Computed values

* aqueous conversion of [Ge(C3H2O4)(H2O)] (trigonal pyramidal, singlet, ligand bound by 2 carboxyl O) to [Ge(C3H3O4)(OH)(H2O)] (trigonal pyramidal, singlet, ligand bound by 1 carboxyl O, protonated at carboxyl O), balanced by liquid water; ligand, in any protonation state: malonate: PBE0-D3(BJ)/SMD//B3LYP-D4 with no outer waters (remark: not checked against measurements) ΔG°(25 °C) 14.1 kJ mol⁻¹